{"compound": "a free-standing (010) film of 8 cation layers cut from polar orthorhombic (Pca21) ZrO2", "system": "polar axis c, with 2 H2O taken up on each face per 27 Å² cell", "method": "HSE06 on r²SCAN+rVV10 geometries", "remark": "not checked against measurements", "ΔE vs. bulk m-phase (P21/c) and free H₂O at 0 K [meV per cation]": 51.0, "E_rel of the parent crystal (reference: bulk monoclinic P21/c) [meV per cation]": 62.7}
{"compound": "freestanding Hf₀.₅Zr₀.₅O₂ membrane with (100) faces and 6 cation layers, derived from the antipolar orthorhombic Pbca polymorph", "system": "orientation given in the axes of a 10.0 × 5.2 × 5.1 Å cell, Hf planes alternating with Zr planes, 1 H₂O per surface, in-plane cell area 27 Å²", "method": "PBEsol on r²SCAN+rVV10 geometries", "remark": "not checked against measurements", "ΔE vs. bulk m-phase (P21/c) and free H₂O at 0 K [meV per cation]": 241.8, "E_rel of the parent crystal (reference: bulk monoclinic P21/c) [meV per cation]": 40.9}
{"compound": "vacuum-separated HfO₂ (101) slab containing 5 cation planes and constructed from the tetragonal structure (space group P42/nmc)", "system": "Miller indices referred to a 3.6 × 3.6 × 5.2 Å cell, 5 H₂O adsorbed per 45 Å² surface cell on each side", "method": "r²SCAN on r²SCAN+rVV10 geometries", "remark": "not checked against measurements; it may have no barrier to the lower form; only metastable", "ΔE vs. bulk m-phase (P21/c) and free H₂O at 0 K [meV per cation]": -15.2}